## GaVO$_{4}$ [No. 13]
HSE06 results
calculated E$_{gap}$: 2.81 eV